Simulation summary

1. Rh (Fm-3m), interstitial H, most stable site, H next to 6 Rh, H taken from H2 gas: r2SCAN+rVV10 on rescaled r2SCAN geometries solution energy E<sub>sol</sub> excluding zero-point energy 0.24 eV, ΔE<sub>sol</sub> (with r2SCAN ZPE correction) 0.22 eV
2. an extra Ru atom in amorphous Si4O5N2, charge +3, Fermi level at mid-gap, mean over cells' lowest sites: DD-PBE0 on r2SCAN geometries (remark: not checked against measurements; a learned potential made the glass) incorporation energy relative to an isolated Ru atom 2.51 eV
3. methylated silica glass (SiCOH) with three Si atoms for every two methyl groups (simulation cell Si<sub>27</sub>C<sub>18</sub>O<sub>45</sub>H<sub>54</sub>), one CO molecule, deepest energy well in a single cell, centered 3.08 Å from the closest atom of the undisturbed matrix, with a closest contact of 2.95 Å between O and H: PBE0-D3(BJ) on r2SCAN+rVV10 geometries (remark: not checked against measurements; the glass is a bond-switching model) gas insertion energy E<sub>ins</sub> (w.r.t. the free gas, negative for binding) -0.24 eV
4. amorphous hydrogenated silicon nitride (SiN:H) with 20 atomic percent hydrogen (simulation cell Si<sub>44</sub>N<sub>62</sub>H<sub>26</sub>), one Ne atom, deepest energy well in a single cell, centered 2.94 Å from the closest atom of the undisturbed matrix, with a closest contact of 2.94 Å between Ne and H: PBE0-D3(BJ) on r2SCAN+rVV10 geometries (remark: not checked against measurements; the glass is a bond-switching model) gas insertion energy E<sub>ins</sub> (w.r.t. the free gas, negative for binding) -0.10 eV
5. Mo2N (I41/amd), interstitial Ta: optB86b-vdW on r2SCAN geometries (remark: not checked against measurements; the host's order may not be its lowest; the perfect host can distort, which makes this less sure; the whole cell distorts, so it may depend on the cell's size; a lower, rearranged form of the interstitial may be missing; it pushes an atom of Mo off its site) dissolution energy of Ta, referenced to bulk Ta 5.71 eV
6. amorphous phase of Ga<sub>2</sub>O<sub>3</sub>, one He atom, deepest energy well in a single cell, centered 2.51 Å from the closest atom of the undisturbed matrix, with a closest contact of 2.54 Å between He and O: PBE0-D3(BJ) on r2SCAN+rVV10 geometries (remark: not checked against measurements; a learned potential made the glass) gas insertion energy E<sub>ins</sub> (w.r.t. the free gas, negative for binding) 0.09 eV
7. an extra Na atom in organosilicate glass (SiCOH) with one methyl group to three Si, charge 0, mean over cells' lowest sites: HSE06 on r2SCAN geometries (remark: not checked against measurements; the glass is a bond-switching model) incorporation energy relative to an isolated Na atom -0.01 eV
8. hydrogenated amorphous silicon carbonitride (SiCN:H) with 39% H (modelled as Si36N22C28H54), one H2 molecule, at one cell's lowest site, centred 2.4 Å from the nearest atom of the undisturbed glass, closest contact H to H 2.39 Å: PBE0-D3(BJ) on r2SCAN+rVV10 geometries (remark: not checked against measurements; the glass is a bond-switching model) gas insertion energy E<sub>ins</sub> (w.r.t. the free gas, negative for binding) -0.16 eV
9. Cu atom inserted into amorphous Ge<sub>2</sub>As<sub>3</sub>Se<sub>5</sub>, q = +1, midgap Fermi level, mean over the most stable site in each supercell: r2SCAN meta-GGA (remark: not checked against measurements; a learned potential made the glass; the guest binds to a flaw of the glass in some cells) E<sub>sol</sub> (ref. bulk Cu) 0.11 eV, incorporation energy relative to an isolated Cu atom -3.78 eV
10. TiN (titanium(III) nitride) (Fm-3m, No. 225), Mo-for-Ti substitution: r2SCAN meta-GGA (remark: not checked against measurements) heat of solution of molybdenum (references: bulk Mo and bulk Ti) 3.24 eV
11. SiO<sub>2</sub> glass of ordinary density modelled by the bond-switching method, one CO molecule, deepest energy well in a single cell, centered 3.27 Å from the closest atom of the undisturbed matrix, with a closest contact of 3.09 Å between C and O: r2SCAN+rVV10 (remark: not checked against measurements; the glass is a bond-switching model) gas insertion energy E<sub>ins</sub> (w.r.t. the free gas, negative for binding) -0.33 eV, ZPE correction to the solution energy 0.02 eV
12. Ru (P63/mmc), Ag on Ru's site: PBEsol on r2SCAN geometries (remark: not checked against measurements) dissolution energy of Ag, referenced to bulk Ag 1.89 eV
13. titanium tantalum nitride TiTaN<sub>2</sub> (I4<sub>1</sub>/amd, No. 141), Al-for-Ti substitution, ordered alloy: r2SCAN meta-GGA (remark: not checked against measurements) heat of solution of aluminum (references: bulk Al and bulk Ti) 1.42 eV
14. Pd (palladium) (Fm-3m, No. 225), vacancy-trapped chlorine, vacancy creation plus Cl insertion beside 12 Pd, HCl dissociating to supply Cl and give off H<sub>2</sub>: RPBE on rescaled r2SCAN geometries (remark: not checked against measurements; run without spin, though r2SCAN would give the crystal moments) solution energy E<sub>sol</sub> excluding zero-point energy 2.48 eV, ΔE<sub>sol</sub> (with r2SCAN ZPE correction) 2.45 eV
15. amorphous phase of Si<sub>4</sub>O<sub>5</sub>N<sub>2</sub>, one H2 molecule, deepest energy well in a single cell, centered 2.85 Å from the closest atom of the undisturbed matrix, with a closest contact of 2.72 Å between H and O: PBE0-D3(BJ) on r2SCAN+rVV10 geometries (remark: not checked against measurements; a learned potential made the glass) gas insertion energy E<sub>ins</sub> (w.r.t. the free gas, negative for binding) -0.14 eV
16. extra Ru atom in porous organosilicate glass (SiCOH) with two methyl groups to three Si, q = +1, midgap Fermi level, mean over the most stable site in each supercell: PBEsol on r2SCAN geometries (remark: not checked against measurements; the glass is a bond-switching model) E<sub>sol</sub> (ref. bulk Ru) 6.13 eV, incorporation energy relative to an isolated Ru atom -1.64 eV
17. Pt (Fm-3m), N trapped at a vacancy, N next to 4 Pt, including the vacancy's formation, N taken from NH3 with release of H2: r2SCAN+rVV10 on rescaled r2SCAN geometries (remark: not checked against measurements; run without spin, though r2SCAN would give the crystal moments; a site further from the vacancy may bind it more) solution energy E<sub>sol</sub> excluding zero-point energy 3.55 eV, ΔE<sub>sol</sub> (with r2SCAN ZPE correction) 3.15 eV
18. Sc atom inserted into amorphous InGaZnO<sub>4</sub>, q = +3, midgap Fermi level, mean over the most stable site in each supercell: DD-PBE0 on r2SCAN geometries (remark: not checked against measurements; a learned potential made the glass) incorporation energy relative to an isolated Sc atom -12.31 eV
19. IrSi (iridium monosilicide) (Pnma, No. 62), C in an interstitial position, most favorable C site, 3 Ir + 2 Si coordination, μ_C = μ(diamond): r2SCAN meta-GGA (remark: not checked against measurements) solution energy E<sub>sol</sub> excluding zero-point energy 2.52 eV
20. Al atom inserted into amorphous AlN, q = +1, midgap Fermi level, mean over the most stable site in each supercell: r2SCAN+rVV10 on r2SCAN geometries (remark: not checked against measurements; a learned potential made the glass; an electronic state is unsure) E<sub>sol</sub> (ref. bulk Al) -0.01 eV, incorporation energy relative to an isolated Al atom -3.74 eV
21. P atom inserted into amorphous Ta<sub>2</sub>N, initially placed in the largest voids and relaxed, averaged over sites: r2SCAN meta-GGA (remark: not checked against measurements; a learned potential made the glass; the glass settled further at some sites) E<sub>sol</sub> (ref. bulk P) -1.95 eV
22. PtAl<sub>2</sub> (platinum dialuminide) (Fm-3m, No. 225), hydrogen trapped by the platinum vacancy, H adjacent to 2 Al, relative to the defect-free crystal and gas-phase H<sub>2</sub>, pure Pt as reservoir for the removed Pt: RPBE on rescaled r2SCAN geometries (remark: not checked against measurements) solution energy E<sub>sol</sub> excluding zero-point energy 3.72 eV, ΔE<sub>sol</sub> (with r2SCAN ZPE correction) 3.74 eV
23. Ir-Al compound IrAl (Pm-3m, No. 221), phosphorus trapped by the iridium vacancy, P neighboring 8 Al and 6 Ir, vacancy creation included, reference states: P2(g) for added P, elemental iridium for removed Ir: PBEsol on rescaled r2SCAN geometries (remark: not checked against measurements; the real crystal is probably full of vacancies, unlike this ideal one) solution energy E<sub>sol</sub> excluding zero-point energy 1.89 eV, ΔE<sub>sol</sub> (with r2SCAN ZPE correction) 1.90 eV
24. Ti atom inserted into amorphous WSi<sub>2</sub>, initially placed in the largest voids and relaxed, averaged over sites: RPBE on r2SCAN geometries (remark: not checked against measurements; a learned potential made the glass) E<sub>sol</sub> (ref. bulk Ti) -1.15 eV
25. tantalum nitride Ta<sub>4</sub>N<sub>3</sub> (I4/mmm, No. 139), Ru-for-Ta substitution, chemically ordered alloy, lowest inequivalent site, X-rich limits defined by the pure elements or by vacancies becoming spontaneous, ignoring other phases: RPBE on r2SCAN geometries (remark: not checked against measurements) Ru impurity formation energy in the Ta-rich limit, referenced to bulk Ru 1.89 eV, Ru impurity formation energy in the N-rich limit, referenced to bulk Ru 1.80 eV
26. Ga atom inserted into amorphous Si<sub>2</sub>N<sub>2</sub>O, q = +2, midgap Fermi level, mean over the most stable site in each supercell: DD-PBE0 on r2SCAN geometries (remark: not checked against measurements; a learned potential made the glass; the guest binds to a flaw of the glass in some cells; the glass settled further in some cells) incorporation energy relative to an isolated Ga atom 0.56 eV
27. Si<sub>36</sub>F<sub>8</sub>O<sub>68</sub> model of FSG (SiOF) containing 7 atom % F, one NO molecule, deepest energy well in a single cell, centered 3.01 Å from the closest atom of the undisturbed matrix, with a closest contact of 2.92 Å between N and F: PBE0-D3(BJ) on r2SCAN+rVV10 geometries (remark: not checked against measurements; the glass is a bond-switching model; the search can miss sites where the gas takes an electron or reacts) gas insertion energy E<sub>ins</sub> (w.r.t. the free gas, negative for binding) -0.21 eV
28. added ruthenium atom in amorphous SiOₓ at x = 1.5, q = +2, midgap Fermi level, mean over the most stable site in each supercell: r2SCAN meta-GGA (remark: not checked against measurements; the glass is a bond-switching model; the glass settled further in some cells) E<sub>sol</sub> (ref. bulk Ru) 4.50 eV, incorporation energy relative to an isolated Ru atom -1.77 eV
29. TiSi<sub>2</sub> (titanium disilicide) (Fddd, No. 70), O in an interstitial position, energetically most favorable site, O supplied by H<sub>2</sub>O precursor, H<sub>2</sub> given off: r2SCAN+rVV10 on rescaled r2SCAN geometries (remark: not checked against measurements) solution energy E<sub>sol</sub> excluding zero-point energy 1.35 eV, ΔE<sub>sol</sub> (with r2SCAN ZPE correction) 1.13 eV
30. an extra Al atom in hydrogenated amorphous silicon nitride (SiN:H) with 20% H, charge +2, Fermi level at mid-gap, mean over cells' lowest sites: DD-PBE0 on r2SCAN geometries (remark: not checked against measurements; the glass is a bond-switching model; charge or spin leaves the guest in some cells; the guest binds to a flaw of the glass in some cells) incorporation energy relative to an isolated Al atom -2.02 eV
31. amorphous phase of ZrO<sub>2</sub>, one N2 molecule, deepest energy well in a single cell, centered 2.01 Å from the closest atom of the undisturbed matrix, with a closest contact of 2.41 Å between N and Zr: r2SCAN+rVV10 (remark: not checked against measurements; a learned potential made the glass; for the intact gas, which may also react with the glass) gas insertion energy E<sub>ins</sub> (w.r.t. the free gas, negative for binding) 0.95 eV, ZPE correction to the solution energy 0.09 eV
32. Hf (hafnium metal) (P6<sub>3</sub>/mmc, No. 194), O in an interstitial position, minimum-energy position, CN = 6 (O–Hf), via dissociation of H<sub>2</sub>O into dissolved O and free H<sub>2</sub>: RPBE on rescaled r2SCAN geometries (remark: the same calculation in r2SCAN missed its lab check on heats of solution) solution energy E<sub>sol</sub> excluding zero-point energy -2.62 eV, ΔE<sub>sol</sub> (with r2SCAN ZPE correction) -2.84 eV